Simulation summary

HSE06 hybrid DFT gives wurtzite AlN with Zn on 4.17% of the cation sites and Hf on 4.17% of the cation sites (stress-free, one quasi-random Al44Zn2Hf2N48 cell, single domain) (remark: the same calculation in r2SCAN+rVV10 missed its lab check) a piezoelectric charge constant d33 of 6.5 pm/V, a piezoelectric charge constant d31 of -2.6 pm/V, a piezoelectric charge constant d15 of -2.8 pm/V and a d<sub>33,f</sub> with in-plane substrate clamping, along c of 4.78 pm/V.
GGA-PBEsol gives Ge- and Ti-codoped o-Hf<sub>0.5</sub>Zr<sub>0.5</sub>O<sub>2</sub> (Pca2₁), Ge at 6.25% and Ti at 6.25% of the cation sublattice (stress-free, one quasi-random Hf14Zr14Ge2Ti2O64 cell, single domain, axis 1 the long one and 3 along the polarization as counted from fluorite) (remark: not checked against measurements; uncertain, as one strain is very soft; functionals disagree widely) a piezoelectric charge constant d33 of -2.7 pm/V.
r2SCAN+rVV10 gives La-doped wurtzite Al<sub>0.75</sub>Sc<sub>0.25</sub>N with La on 2.08% of cation sites (stress-free, one quasi-random Al35Sc12LaN48 cell, single domain) (remark: this method missed its lab check) a piezoelectric charge constant d33 of 14.5 pm/V, a piezoelectric charge constant d31 of -5.5 pm/V, a piezoelectric charge constant d15 of -3.5 pm/V and a d<sub>33,f</sub> with in-plane substrate clamping, along c of 8.89 pm/V.
r2SCAN+rVV10 predicts that Sb-doped wurtzite AlN with Sb on 16.7% of cation sites (stress-free, one quasi-random Al40Sb8N48 cell, single domain) (remark: this method missed its lab check) has a piezoelectric charge constant d33 of 3.3 pm/V, a piezoelectric charge constant d31 of -1.0 pm/V, a piezoelectric charge constant d15 of -1.2 pm/V and a d<sub>33,f</sub> with in-plane substrate clamping, along c of 2.72 pm/V.
HSE06 hybrid DFT predicts that Ga and La co-doped wurtzite AlN (8.33% and 8.33% of cation sites, respectively) (stress-free, one quasi-random Al40Ga4La4N48 cell, single domain) (remark: the same calculation in r2SCAN+rVV10 missed its lab check) has a piezoelectric charge constant d33 of 6.2 pm/V, a piezoelectric charge constant d31 of -2.6 pm/V, a piezoelectric charge constant d15 of -5.1 pm/V and a d<sub>33,f</sub> with in-plane substrate clamping, along c of 4.47 pm/V.
GGA-PBEsol gives Be and Hf co-doped wurtzite GaN (12.5% and 12.5% of cation sites, respectively) (stress-free, one quasi-random Ga36Be6Hf6N48 cell, single domain) (remark: the same calculation in r2SCAN+rVV10 missed its lab check) a piezoelectric charge constant d33 of 10.1 pm/V, a piezoelectric charge constant d31 of -4.1 pm/V, a piezoelectric charge constant d15 of -2.7 pm/V and a d<sub>33,f</sub> with in-plane substrate clamping, along c of 6.69 pm/V.
r2SCAN+rVV10 gives wurtzite ZnO with Cd on 33.3% of the cation sites (stress-free, one quasi-random Zn32Cd16O48 cell, single domain) (remark: this method missed its lab check) a piezoelectric charge constant d33 of 21.4 pm/V, a piezoelectric charge constant d31 of -10.2 pm/V, a piezoelectric charge constant d15 of -20.1 pm/V and a d<sub>33,f</sub> with in-plane substrate clamping, along c of 8.48 pm/V.
r2SCAN+rVV10 predicts that Si-doped Pca21 HfO<sub>2</sub>, 12.5% of cation sites, with (100)-layered dopants occupying adjacent cation planes in sequence (stress-free, Hf28Si4O64 cell, single domain, axis 1 the long one and 3 along the polarization as counted from fluorite) (remark: not checked against measurements) has a piezoelectric charge constant d33 of -1.8 pm/V, a piezoelectric charge constant d31 of -2.5 pm/V, a piezoelectric charge constant d32 of -1.7 pm/V, a piezoelectric charge constant d15 of -2.6 pm/V, a piezoelectric charge constant d24 of 8.4 pm/V and a d<sub>33,f</sub> with in-plane substrate clamping, along c of -3.12 pm/V.